| compound | symmetry | method | remark | formation energy [eV per atom] |
|---|---|---|---|---|
| FeGaPb | F-43m | LDA | not the ground state | 0.3 |
| Sr2CaIn2As4 | C2/m | PET-OMat-S (machine-learned potential) | - | -0.8 |
| K2SnHfTe2Se2 | P2/m | LDA | doubtful: it includes the strain energy of another functional's geometry | -0.9 |
| HfTaPtSe6 | P3m1 | PBEsol | doubtful: it includes the strain energy of another functional's geometry | -0.8 |
| InAl2P2N | P3m1 | LDA | doubtful: it includes the strain energy of another functional's geometry | -0.5 |
| Rh3In4 | R-3m | rev-vdW-DF2 | doubtful: it includes the strain energy of another functional's geometry | -0.3 |
| CuCoS2 | P21/m | r2SCAN+rVV10 | - | -0.5 |
| Mg2Zn2STeSe2 | Pmm2 | PBEsol | - | -0.9 |
| InB3N3P | R3m | PBEsol | - | -0.2 |
| Y3CuAl3Sn2 | P-62m | PBEsol | - | -0.6 |
| Cu2TiBr6 | R-3 | r2SCAN+rVV10 | - | -1.1 |
| Mg2Cd2ZnSe5 | Imm2 | r²SCAN | - | -1.1 |
| chalcopyrite AuInS2 | - | PBEsol | - | -0.3 |
| Ca2Co3Pt | R-3m | r²SCAN | - | -0.2 |
| Sr2Fe2OS2H2 | I4/mmm | PBEsol | - | -1.0 |
| NiCo2Sn2 | P-6m2 | PET-OMat-S (machine-learned potential) | not the ground state | 0.0 |